DFT results

| Compound | Symmetry | Case | Method | Remark | ΔE$_{sub}$ [eV] |
|---|---|---|---|---|---|
| Y$_{3}$Cu$_{4}$Si$_{4}$ | C2/m | Li-on-Cu substitution (Li$_\text{Cu}$), 1 in 12 | HSE06 | - | 0.12 |
| L12 TaRh$_{3}$ | - | In-on-Ta substitution (In$_\text{Ta}$), 1 in 8 | MACE-MPA-0 (machine-learned potential) | - | 1.68 |
| IrAsTe | P2$_{1}$3 | O-on-As substitution (O$_\text{As}$), 1 in 8 | HSE06 | doubtful: it includes the strain energy of another functional's geometry | 2.26 |
| CaLaCuTe$_{3}$ | Cmcm | Hg-on-Cu substitution (Hg$_\text{Cu}$), 1 in 6 | HSE06 | doubtful: it includes the strain energy of another functional's geometry | 1.44 |
| Ti$_{3}$NbZn$_{8}$ | P3m1 | Ag-on-Zn substitution (Ag$_\text{Zn}$) (site 1 of 4), 1 in 24 | MACE-MPA-0 (machine-learned potential) | - | 0.83 |
| Hf$_{6}$FeIn$_{2}$ | P$\bar{6}$2m | Ag-on-In substitution (Ag$_\text{In}$), 1 in 6 | r2SCAN | doubtful | 1.11 |
| 4H-SiC | - | Au-on-Si substitution (Au$_\text{Si}$) (site 2 of 2), 1 in 16 | r2SCAN | - | 6.30 |
| KZn2BO3Br2 | R32 | Sb substituting for Zn, 1 in 14 | PET-OMat-S (machine-learned potential) | - | 2.26 |
| In$_{2}$GaAl$_{3}$As$_{6}$ | P3m1 | B-on-In substitution (B$_\text{In}$) (site 2 of 2), 1 in 8 | HSE06 | - | 1.53 |
| chalcopyrite CdSnAs$_{2}$ | - | Te-on-As substitution (Te$_\text{As}$), 1 in 20 | LDA | doubtful: it includes the strain energy of another functional's geometry | 0.08 |
| CaRh$_{2}$Ge$_{2}$ | I4/mmm | Zr-on-Ca substitution (Zr$_\text{Ca}$), 1 in 5 | r2SCAN+SOC | doubtful: it includes the strain energy of another functional's geometry | 1.04 |
| Sc$_{3}$NiAu$_{2}$ | P4/mmm | Pt-on-Au substitution (Pt$_\text{Au}$), 1 in 8 | PET-OMAD-S (machine-learned potential) | - | -0.75 |
| Pd$_{3}$NiGa$_{4}$ | R3 | Au-on-Ni substitution (Au$_\text{Ni}$), 1 in 4 | HSE06 | doubtful: it includes the strain energy of another functional's geometry | 0.02 |
| Ba2LaRuO6 | R-3 | Pt substituting for Ru, 1 in 4 | LDA | not the ground state; doubtful: it includes the strain energy of another functional's geometry | 1.19 |
| Zn$_{4}$SSe$_{2}$Te | Amm2 | Al-on-Zn substitution (Al$_\text{Zn}$) (next to 2 Se and 2 Te), 1 in 16 | PET-MAD-S 1.6 (machine-learned potential) | - | 0.04 |
| Hf$_{3}$Ti$_{3}$C$_{2}$N$_{4}$ | P4mm | Se-on-N substitution (Se$_\text{N}$) (site 3 of 4), 1 in 16 | HSE06 | doubtful | 3.17 |
| V$_{7}$Rh | Im$\bar{3}$m | Au-on-Rh substitution (Au$_\text{Rh}$), 1 in 4 | r2SCAN+rVV10+SOC | - | 1.06 |
| SrSn2Te3 | Pmc21 | In substituting for Sn (6-fold site), 1 in 8 | HSE06 | doubtful: it includes the strain energy of another functional's geometry | 0.08 |
| Pt$_{2}$S$_{2}$SeTe | P3m1 | Sb-on-Te substitution (Sb$_\text{Te}$) (site 2 of 2), 1 in 6 | rev-vdW-DF2 | doubtful: it includes the strain energy of another functional's geometry | 0.07 |
| Sr$_{2}$Ca$_{6}$Ir | Fm$\bar{3}$m | Cu-on-Ir substitution (Cu$_\text{Ir}$), 1 in 4 | optB88-vdW | doubtful: it includes the strain energy of another functional's geometry | 1.05 |
| AgAl | Fmm2 | Pb substituting for Ag (site 2 of 4), 1 in 12 | MS-B86bl | doubtful: it includes the strain energy of another functional's geometry | 1.31 |
| AgInSe2 | R-3m | Bi substituting for Se, 1 in 26 | r2SCAN | doubtful: it includes the strain energy of another functional's geometry | 1.90 |
| MgLa$_{2}$Ga$_{2}$ | P4/mbm | Li-on-Ga substitution (Li$_\text{Ga}$), 1 in 12 | MACE-MPA-0 (machine-learned potential) | - | 1.41 |
| Ge$_{13}$Si$_{3}$ | R3m | Al-on-Ge substitution (Al$_\text{Ge}$) (site 9 of 13), 1 in 39 | LDA | doubtful: it includes the strain energy of another functional's geometry | 0.30 |